Calculations on the (100) face of tetragonal KMoPO₅Cl [No. 129] (12.9 Å film) with rMS-RPBEl yield an ionization energy of 5.23 eV.
Calculations on the (010) face of monoclinic BaAgBiTe₃ (barium silver bismuth telluride) [No. 11] (9.0 Å film) with r²SCAN+rVV10 yield an ionization energy of 4.84 eV.
Calculations on a 2D sheet of monoclinic Sn₂Pt₂SSe₇ [No. 8] (1 layer) with TASK (remark: doubtful) yield an ionization energy of 5.90 eV.
Calculations on a 2D sheet of monoclinic W₃Mo₂S₆Se₄ [No. 8] (1 layer) with HISS yield an ionization energy of 6.10 eV.
Calculations on the (111) face of cubic Mg₂RuH₆ (magnesium ruthenium hydride) [No. 225] (11.4 Å film) with HSE06 yield an ionization energy of 6.15 eV.
Calculations on a 2D sheet of rhombohedral SrBi₂O₄ (strontium bismuth oxide) [No. 166] (2 layers) with r²SCAN+D3(BJ) yield an ionization energy of 4.66 eV.
Calculations on the (110) face of half-Heusler ThRhSb (9.4 Å film) with TASK yield an ionization energy of 3.13 eV.
With WC, we obtain for the (100) face of orthorhombic Mg₂Cd₃Te₅ (magnesium cadmium telluride) [No. 44] (6.9 Å film) an ionization energy of 5.37 eV.
With HSE06, we obtain for the (11-20) surface of MgZn3SSe3 [P3m1] (7.9 Å film) an ionization energy of 6.66 eV.
Calculations on the (11-20) surface of Ga3NPSb [P3m1] (7.5 Å film) with HSE06 yield an ionization energy of 5.10 eV.
Calculations on the (112̄0) face of trigonal barium nitride hydride (Ba₂NH) [No. 164] (3.9 Å film) with HSE06 yield an ionization energy of 2.07 eV.
Calculations on the (101̄0) face of rhombohedral BaGdO₃ (barium gadolinium oxide) [No. 167] (5.3 Å film) with HSE06 yield an ionization energy of 5.35 eV.
With HISS, we obtain for the (112̄0) face of rhombohedral In₃Ga₂As₄Sb [No. 160] (6.4 Å film) an ionization energy of 5.50 eV.
Calculations on the (001) face of orthorhombic Ra₂PdO₃ (radium palladium oxide) [No. 71] (6.7 Å film) with HSE12s (remark: doubtful: this k-mesh is coarse for a metal) yield an ionization energy of 3.15 eV.
With HSEsol, we obtain for the (100) face of orthorhombic InMnF₃ (indium manganese fluoride) [No. 40] (8.1 Å film) (remark: not the ground state) an ionization energy of 6.19 eV.
With PBEsol, we obtain for the (112̄0) face of rhombohedral InGa₄N₂As₃ [No. 160] (7.4 Å film) an ionization energy of 4.86 eV.
With r2SCAN, we obtain for the (010) face of monoclinic AgIn₂Te₃I [No. 8] (8.9 Å film) an ionization energy of 5.28 eV.
Calculations on the (100) face of monoclinic Ca₂ZnNAs [No. 11] (12.7 Å film) with SOGGA yield an ionization energy of 2.27 eV.
With r²SCAN+D3(BJ), we obtain for a 2D sheet of hexagonal Ga₂TeS [No. 186] (2 layers) (remark: doubtful) an ionization energy of 4.53 eV.
Calculations on the (100) face of orthorhombic MgZnO₂ (magnesium zinc oxide) [No. 33] (5.7 Å film) with BEEF-vdW yield an ionization energy of 5.95 eV.
Calculations on the (010) face of orthorhombic zinc telluride (ZnTe) [No. 59] (19.8 Å film) with PBEsol yield an ionization energy of 5.04 eV. Experimentally, ZnTe (cubic) has an ionisation energy of 5.76 eV (298 K, photoelectric threshold).
With MS1, we obtain for the (100) face of monoclinic In₂Ga₂AlN₅ (indium gallium aluminum nitride) [No. 5] (11.1 Å film) an ionization energy of 4.25 eV.
With rVV10, we obtain for a 2D sheet of rhombohedral tin disulfide (SnS₂) [No. 166] (2 layers) an ionization energy of 6.87 eV. Experimentally, SnS2 (P-3m1) has an ionisation energy of 6.54 eV.
Calculations on the (100) face of tetragonal Ga₄AlAs₅ (gallium aluminum arsenide) [No. 82] (9.0 Å film) with r2SCAN yield an ionization energy of 5.05 eV.